Simulation summary

Formula, Theory, Remark, Result
reaction TiF* + H* → Ti* + HF* on Al-terminated γ-TiAl(110), harmonic transition-state theory on rev-vdW-DF2, "this method missed its lab check on barriers; the saddle is only one stage's, and another may be higher; DFT didn't follow the whole path", "log10 of the forward rate constant in s⁻¹ at 200 °C, per site at unit coverages -13.9; log10 of the forward rate constant in s⁻¹ at 300 °C, per site at unit coverages -9.1; log10 of the forward rate constant in s⁻¹ at 400 °C, per site at unit coverages -5.8; base-10 logarithm of the per-site reverse rate constant in s⁻¹ at 300 °C and unit coverages 12.3"
the reaction Al(C2H5)(Cp)* → Al(C2H5)* + (Cp)* on Al/Ir-terminated IrAl(110), harmonic transition-state theory on optB88-vdW//rev-vdW-DF2, "the same calculation in rev-vdW-DF2 missed its lab check on barriers; the barrier may be too low, as DFT didn't follow the whole path", log₁₀ of the forward rate constant k_f (s⁻¹) at 200 °C 0.7; log₁₀ of the forward rate constant k_f (s⁻¹) at 300 °C 3.0; log₁₀ of the forward rate constant k_f (s⁻¹) at 400 °C 4.5; base-10 logarithm of the per-site reverse rate constant in s⁻¹ at 300 °C and unit coverages 2.7